r2SCAN gives RhPd2Pt6 (C2/m) a D(E_F) with spin-orbit interaction of 1.32 per eV per atom.